First-principles data

Compound	Symmetry	Case	Functional	Remark	Result
copper beryllium aluminum sulfide CuBe2AlS4	Pmn21	phosphorus on the sulfur site	r2SCAN, against HSE06's band edges	-	energy of the defect's acceptor level (E_VBM = 0) 1.39 eV; depth ΔE of the deepest defect level from the closer of E_c and E_v 1.39 eV; peak position of the acceptor luminescence band 2.36 eV; classical capture barrier 6.18 eV
mercury beryllium telluride HgBe2Te3	Pmn21	arsenic on the tellurium site	a hydrogen-like model (on r2SCAN+rVV10's band mass)	a hydrogen-like estimate	energy of the defect's acceptor level (E_VBM = 0) 0.04 eV; depth ΔE of the deepest defect level from the closer of E_c and E_v 0.04 eV
C2 K1 O6 Sc1	R-3	boron on the carbon site	r2SCAN, against HSE06's band edges	-	energy of the defect's acceptor level (E_VBM = 0) 2.11 eV; depth ΔE of the deepest defect level from the closer of E_c and E_v 2.11 eV
Ag1 As1 F2 O2	Cmmm	germanium on the arsenic site	a hydrogen-like model (on r2SCAN's band mass)	a hydrogen-like estimate	energy of the defect's acceptor level (E_VBM = 0) 0.16 eV; depth ΔE of the deepest defect level from the closer of E_c and E_v 0.16 eV
Be2 Br4 S2 Si1	Ibam	aluminum on the silicon site	r2SCAN+rVV10, against HSE06's band edges	relaxed again to a volume 9% smaller than its try's	energy of the defect's acceptor level (E_VBM = 0) 1.37 eV; depth ΔE of the deepest defect level from the closer of E_c and E_v 1.37 eV; peak position of the acceptor luminescence band 2.98 eV; classical capture barrier 9.54 eV
Al2 S1 Se1	R3m	cadmium on the aluminum site	r2SCAN+rVV10, against HSE06's band edges	relaxed again to a c axis 11% shorter than its try's	energy of the defect's acceptor level (E_VBM = 0) 0.26 eV; depth ΔE of the deepest defect level from the closer of E_c and E_v 0.26 eV
B2 S1 Se1	R3m	cadmium on the boron site	r2SCAN+rVV10, against HSE06's band edges	relaxed again to a c axis 13% shorter than its try's	energy of the defect's acceptor level (E_VBM = 0) 0.98 eV; depth ΔE of the deepest defect level from the closer of E_c and E_v 0.98 eV
wurtzite BP	-	beryllium on the boron site	a hydrogen-like model (on r2SCAN's band mass)	a hydrogen-like estimate	energy of the defect's acceptor level (E_VBM = 0) 0.08 eV; depth ΔE of the deepest defect level from the closer of E_c and E_v 0.08 eV
potassium scandium sulfide KScS2	R-3m	phosphorus on the sulfur site	r2SCAN, against HSE06's band edges	-	energy of the defect's acceptor level (E_VBM = 0) 1.07 eV; depth ΔE of the deepest defect level from the closer of E_c and E_v 1.07 eV; peak position of the acceptor luminescence band 1.24 eV; classical capture barrier 0.76 eV
Cl1 Ga1 Te1	Pnnm	zinc on the gallium site	r2SCAN+rVV10, against HSE06's band edges	-	energy of the defect's acceptor level (E_VBM = 0) 0.76 eV; depth ΔE of the deepest defect level from the closer of E_c and E_v 0.76 eV; classical capture barrier 0.51 eV
calcium bismuth iodide Ca3BiI3	P21/m	hydrogen interstitial defect	r2SCAN+rVV10, against HSE06's band edges	-	energy of the defect's acceptor level (E_VBM = 0) 0.59 eV; depth ΔE of the deepest defect level from the closer of E_c and E_v 0.59 eV
KBaAlTe3	Pnma	Be on Al's site	r2SCAN+rVV10, against HSE06's band edges	-	energy of the defect's acceptor level (E_VBM = 0) 0.63 eV; depth ΔE of the deepest defect level from the closer of E_c and E_v 0.63 eV